First-principles data

With HSE06 hybrid DFT, we obtain for nitrogen incorporated on the oxygen sublattice paired with copper incorporated on the zinc sublattice in zincite (ZnO) (charge +3, spin 1/2, about Cs symmetry) (remark: may be spin-contaminated) a total net spin on copper atoms of -0.48 electrons, a total net spin on nitrogen atoms of 1.06 electrons, a total net spin on oxygen atoms of 0.38 electrons and a total net spin on zinc atoms of 0.04 electrons.